According to HSE06 + one-dimensional multiphonon theory, the point defect B_i in alpha-quartz silicon dioxide [No. 154] (total magnetic moment 0 μB for q = +1 and 1 μB for q = 0, metastable configuration at q = 0) (remark: one charge is never the lowest (negative U); from an extrapolated curve; near or past the s-wave limit, so it only shows fast capture; such values missed their lab check badly, and real capture can be far faster) has a direct multiphonon capture cross-section at 300 K (electron capture at charge +1) of 1.4e-13 cm², a direct multiphonon capture cross-section at 150 K (electron capture at charge +1) of 2.5e-13 cm², a direct multiphonon capture cross-section at 450 K (electron capture at charge +1) of 9.3e-14 cm², a direct multiphonon capture coefficient at 300 K (electron capture at charge +1) of 2.3e-06 cm³/s and an activation energy of the capture cross-section near 300 K (electron capture at charge +1) of -0.02 eV.